Q: What does BEEF-vdW against the same mixture relaxed again give for Hf5Si4 [P41212] (compare: mixture)?
A: The BEEF-vdW decomposition energy ΔEd (compound minus competing-phase mixture) is 8 meV/atom.

Q: What does r²SCAN+rVV10 give for ScAl2B6 [P6/mmm]?
A: The ΔHf is -0.35 eV atom⁻¹.

Task: estimate the HSE result for Ag2BeGeS4 [I-4, #82].
Answer: theoretical direct band gap 2.66 eV and theoretical SOC-corrected band gap 2.65 eV

Task: estimate the r²SCAN result for ZrP [Fm-3m].
Answer: total magnetic moment per atom 0.00 μB per atom

Q: What does r²SCAN give for the (101) surface of CeRuB2 [Pnma]?
A: The surface formation energy is 1.79 J/m2.

Task: estimate the an optimally tuned hybrid with spin-orbit coupling result for Ag16Al8B8OS31 [P1].
Answer: theoretical bandgap 3.43 eV

Task: estimate the r²SCAN+rVV10 result for the Na2SbBr5(001) surface [C2, #5].
Answer: surface formation energy 0.14 J/m2

Q: What does HSEsol give for Sc7In8TiSe16 [C2/m]?
A: The mean atomic volume is 24.5 A^3/atom.

Q: What does r²SCANh give for body-centered cubic Ag3PO4?
A: The theoretical bandgap is 1.47 eV.

Task: estimate the the study of doping limits (r²SCAN, against HSE06's band edges) result for Na2Sn2Se3 [I213, #199].
Answer: n-type Fermi-level pinning position below the conduction band edge 0.54 eV

Task: estimate the r²SCAN result for Rb2SnSb2Se6 [P-3].
Answer: total magnetic moment per atom 0.00 μB per atom

Task: estimate the r²SCAN result for Ta5Ge3B [P63/mcm, #193].
Answer: elongation of the Wulff shape 1.03, flatness of the equilibrium crystal habit 1, fraction of the Wulff shape covered by the predominant {hkl} family 39 %, mean surface energy of the equilibrium morphology 2.074 J/m2, formation energy ΔEf for a 5 nm crystallite -0.253 eV atom⁻¹ and degree of sphericity of the equilibrium crystal habit 0.96

Task: estimate the r²SCAN+U+rVV10 result for Fe9O10 [P-1, #2].
Answer: G 70 GPa and Young's modulus (Y) 184 GPa

Q: What does r²SCAN+rVV10 give for AgAlTe2 [I-42d] (no spin)?
A: The ρ is 5.36 g/cc and the atomisation energy per atom is 3.38 eV atom⁻¹.

Q: What does r²SCAN give for AgIn3Sb2Te2 [Cmm2, #35]?
A: The high-frequency dielectric constant ε∞ (r2SCAN) is 14.07.

Q: What does r²SCAN give for Ca2Pt2Sb [C2/c, #15]?
A: The total magnetic moment per atom is 0.00 μB per atom.